First-principles data

dissociation of adsorbed CH3 into adsorbed CH2 and H on Ru(0001) with 6.9 preadsorbed CH3 per nm², lateral cell area: 1.02 nm²; optB88-vdW//rev-vdW-DF2 (remark: the same calculation in rev-vdW-DF2 missed its lab check on clean surfaces' barriers); activation energy from the adsorbed reactant: 0.70 eV; reverse activation barrier from the separately adsorbed products: 0.27 eV; transition-state destabilisation relative to the clean surface, both energies referenced to the gas (positive = less stable): 0.50 eV
the reaction AlH(N(CH3)2)2* → Al(N(CH3)2)2* + H* on Al/Ni-terminated NiAl(110); rev-vdW-DF2 (remark: this method missed its lab check); activation energy from the adsorbed reactant: 0.20 eV; transition-state energy referenced to the vapour-phase reactant: -2.47 eV